DFT results

Q: What does r2SCAN give for F6NiTa (Fm-3m)?
A: The magnetization M is 0.26 μB/atom.

Q: What does r2SCAN+SOC give for Ti2Te (P63/mmc)?
A: The atomic volume is 20.2 A^3/atom.

Task: estimate the LDA result for Ca2In4OS7 (R3m) (remark: doubtful: it includes the strain energy of another functional's geometry).
Answer: excess enthalpy over a mechanical mixture of Fd-3m CaIn2O4 and Fd-3m CaIn2S4 41.15 meV/atom

Task: estimate the HISS result for AuCNb2 (P6_3/mmc).
Answer: calculated band gap 0.00 eV